compound, symmetry, system, method, remark, result
La4PdPtSi6, C2, -, DFT-r2SCAN, -, formation enthalpy -1.00 eV/atom
Ru2Pt, R32, -, WC, -, electronic density of states near the Fermi level (within about 0.2 eV) 1.131 states/eV per atom
Sn5Se3Te2, "C2/m, #12", -, r2SCAN+rVV10, -, formation enthalpy -0.37 eV/atom
VFe2Ni, "P4/mmm, #123", at p = 2.5 GPa, DFT-PBEsol, doubtful, net magnetization 0.60 μB/atom
NaInTe2, I-42d, -, DFT-r2SCAN, -, hole effective mass m_h* harmonically averaged over directions 0.472 m₀
CrW2, "C2/m, #12", same cell size and shape as VW2, DFT-PBEsol, -, lowest Γ-point phonon frequency excluding acoustic modes (imaginary reported as negative) 116.4 cm-1
Bi4Sb2S3, "P-3m1, #164", "(0001) biaxial strain, ε = +2.25%", DFT (LDA), without LO-TO splitting, ω_max(Γ) 212 cm-1
Pb3Hg2Se2Te3, "R3m, #160", -, DFT-PBEsol, -, volume per atom 28.8 Å³ per atom
PoTeSe4, "P2/m, #10", [100]–[010] shear strain: +1.8%, B3PW91, -, calculated band gap E_g 0.99 eV
Cs2AgInCl6 double perovskite, -, same cell size and shape as Cs2AgBiCl6, HSE06@PBE, -, calculated band gap E_g 2.39 eV
In3S, "R-3m, #166", same cell size and shape as In3Se, PBEsol+D3(BJ), -, electronic density of states near the Fermi level (within about 0.2 eV) 0.380 states/eV per atom; average Fermi velocity 8.271 10⁵ m/s
HfTiMnIr, "P4mm, #99", -, DFT-r2SCAN, -, volume per atom 15.1 Å³ per atom